First-principles data

Mn2Co3Al (space group #65); PBEsol+DMFT; max. long-lived d moment (PM state): 3.230 Bohr magnetons; max. d-shell μ_inst: 3.458 Bohr magnetons
monoclinic La2MnNiO6, neutral O interstitial (O_i), 40-site supercell, all Δμ = 0 relative to the elemental phases; PBEsol (remark: doubtful: the cells may differ in a second way, such as a distortion that only some of them made, so their differences needn't come from the stated change); defect formation energy: 1.95 eV
Ti3Ni3Ge2Si(10-10) slab (space group #189), 21.3 Å thick layer; HSE12s; calculated electronic band gap: 0.00 eV
NiCuSn4 (space group #123), Al on the Sn site (Al_Sn), 1 of 16 replaced; WC (remark: doubtful: it includes the strain energy of another functional's geometry); substitution energy: -0.28 eV
D022 NbPd3; AM05; DOS near E_F (about ±0.4 eV): 0.495 states/eV per atom
MgY2Al (space group P4/mmm), Zn substituting for Al, 1 in 8; r²SCAN+SOC; DOS near E_F (about ±0.4 eV): 0.686 states/eV per atom
Sr2Pd3InGe4 (space group #115), neutral O interstitial defect (O_i), 30-site supercell, all Δμ = 0 relative to the elemental phases; r²SCAN; defect formation energy: -2.14 eV
Cu2HgSnSe2Te2 (space group #42), neutral Cu vacancy (V_Cu), 32-site supercell; r²SCAN; mean outward relaxation of the nearest neighbours around the defect: -0.061 Å; maximum displacement of a host atom from its unrelaxed position: 0.159 Å